{"formula": "tungsten on the gallium site with added hydrogen near the interface of a-HfO2 on a-InGaZnO4", "case": "at a depth of 2.8 Å in amorphous InGaZnO4 from interface 1", "xc": "hybrid DFT (HSE06)", "remark": "one site in one model; includes a wider rearrangement of the stack; an unsure charge correction; its depth differs with its charge; not checked against measurements", "binding energy (positive if bound) relative to interstitial H 5.8 Å into the amorphous InGaZnO4 (Fermi level at the VBM of amorphous InGaZnO4) [eV]": -0.30, "binding energy (positive if bound) relative to interstitial H 5.8 Å into the amorphous InGaZnO4 (Fermi level at mid-gap of amorphous InGaZnO4) [eV]": -0.30, "binding energy (positive if bound) relative to interstitial H 5.8 Å into the amorphous InGaZnO4 (Fermi level at the CBM of amorphous InGaZnO4) [eV]": -0.30}